DFT results

Formula, Space group, System, Theory, Result
WGeSi, "I4mm, No. 107", -, DFT-r2SCAN, volume 14.2 Å³ per atom
Zn2Ge2AsP3, Fmm2, -, r2SCAN+D4, magnetic moment 0.00 μB per atom
MgIr₄Al₃, "Cmmm, No. 65", -, DFT-r2SCAN, volume 13.6 Å³ per atom
BaB₆ (barium hexaboride), "Pm3̄m, No. 221", -, DFT-r2SCAN, plasmonic quality −ε1/ε2 at 555 nm 0.00; reflectance at 555 nm 31 %; transmittance of daylight through a film 10 nm thick 55 %; contrast of the reflectance between polarisations at 555 nm 0 points
CuZn2AlS4, I-42m, "temperature: 300, bands: hse06, carriers: holes, doping: 19", "AMSET (r2SCAN's bands fitted to HSE06's, with spin-orbit coupling)", mobility of holes at 300 K by AMSET 21 cm²/(V s); mobility of holes at 300 K by AMSET along the second-best axis 17 cm²/(V s); share of polar phonons in the pure crystal's scattering of holes at 300 K 96 %; rate at which polar phonons scatter holes in the pure crystal at 300 K 65.4 per ps; mobility with 10¹⁹ holes per cm³ at 300 K by AMSET 15 cm²/(V s); conductivity with 10¹⁹ holes per cm³ at 300 K by AMSET 25 S/cm
B1 thorium monocarbide, -, -, vdW-DF3-opt2, volume 18.9 Å³ per atom
Hg2Sn3F14, I4/m, -, DFT-r2SCAN, volume 17.6 Å³ per atom
CsGaO₂, "Cmc2₁, No. 36", -, DFT-r2SCAN, "electronic permittivity 2.81; lowest optical vibration at Γ -30 cm⁻¹; highest vibration at Γ, with the longitudinal shift 859 cm⁻¹"
NaAgSc₂S₄, "C2/m, No. 12", -, DFT-r2SCAN, volume 19.8 Å³ per atom
CsBeNbO4, F-43m, -, DFT-HSE06, calculated band gap 5.96 eV
NaAuO2, Pmna, -, DFT-HSE06, calculated least direct gap 2.97 eV; density 7.69 g/cm³
Ge₂As₂Te, "Cc, No. 9", -, r2SCAN+rVV10, volume 25.8 Å³ per atom